chd adsorbed on Rh(111) precovered with 1.9 (EtCp) per nm², 1.57 nm² cell, chd: 1,3-cyclohexadiene | rev-vdW-DF2 (remark: this method missed its lab check on clean surfaces) | adsorbate binding energy (negative = attractive): -2.06 eV
chd adsorbed on Ir(111) precovered with 3.1 acac per nm², 1.61 nm² cell, acac: acetylacetonate, chd: 1,3-cyclohexadiene | RPBE//rev-vdW-DF2 (remark: the same calculation in rev-vdW-DF2 missed its lab check on clean surfaces; the layer has a lower arrangement that the search missed; the search may have missed a lower arrangement of the layer) | adsorbate binding energy (negative = attractive): 0.37 eV
HI adsorbed on a (0001) ruthenium surface already carrying 1.9 ethylcyclopentadienyl ligands per square nanometer, 1.59 nm² surface supercell | r²SCAN+rVV10//rev-vdW-DF2 (remark: the same calculation in rev-vdW-DF2 missed its lab check on clean surfaces) | adsorbate binding energy (negative = attractive): -0.80 eV
CH3 adsorbed on Si-terminated tetragonal MoSi2(112) precovered with 12.1 O per nm², 1.24 nm² cell | r²SCAN+rVV10//rev-vdW-DF2 (remark: the same calculation in rev-vdW-DF2 missed its lab check on clean surfaces; the surface itself rearranges; the layer rearranges into a higher form than its reference, and a lower one may exist; the layer has a lower arrangement that the search missed; may include a further rebuilding of the surface) | adsorbate binding energy (negative = attractive): -3.28 eV | change in E_ads with respect to the pristine surface (positive = less strongly bound): -0.48 eV
CoCp2 adsorbed on GaN(0001), with OH on three in four of the top Ga atoms and H2O on the rest, adsorbed as the whole molecule, 0.95 per square nanometre | r²SCAN+rVV10 (remark: not checked against measurements; the gap nearly closes, so it's sensitive to the cell and method; the slab has an unscreened polarization field; the surface is metastable, as it has a lower form) | electronic adsorption energy ΔE_ads, exothermic negative: -0.61 eV
SiH4 adsorbed on Si-terminated PtSi(011) (axes b < a < c) precovered with 6.3 Cl per nm², 1.58 nm² cell | r²SCAN+rVV10//rev-vdW-DF2 (remark: the same calculation in rev-vdW-DF2 missed its lab check on clean surfaces) | adsorbate binding energy (negative = attractive): -0.19 eV | change in E_ads with respect to the pristine surface (positive = less strongly bound): 0.05 eV